Within r2SCAN+rVV10, the reaction In-O + H2O → In-OH + H-O of one molecule with one In-O bond in amorphous InGaZnO4 (at one 2.19 Å bond picked as typical, with the attacked In bonded to 6 O, and the leaving O to 4 In at angles of 108°, 112° and 139° to the bond, before the molecule comes) (remark: a learned potential made the glass) is found to have a net charge on the attacked In by Bader partitioning of 1.96 e and a partial charge (Bader) on the leaving O of -1.28 e.